Computed values

Si: the Si(001) surface with 1 Ge, 1 P and 3 H added, structure 790b6d / r2SCAN / E_rel (start = 0) -0.45 eV
polar orthorhombic HfO2 in the −2 charge state with 2 Hf removed and 1 La, 1 O and 1 Ta added (configuration 144295) / r2SCAN / E_rel (start = 0) -0.08 eV